Calculated properties

Task: estimate the BEEF-vdW result for the (100) surface of CaCu2P2 (P4/nmm) (4.0 Å thick film).
Answer: computed band gap 0.00 eV

Task: estimate the r²SCAN result for an ultrathin sheet of Hf2TaSe6.
Answer: work function 4.93 eV

Task: estimate the r²SCAN result for an ultrathin sheet of OsTlOCl4.
Answer: density of states within about 0.4 eV of the Fermi level 0.502 states/eV per atom

Task: estimate the PET-OMat-S (machine-learned potential) result for a Zr_Sc center in Sc4Ru3In (P4/mmm) (on 1 of 16 sublattice sites).
Answer: substitution energy -0.08 eV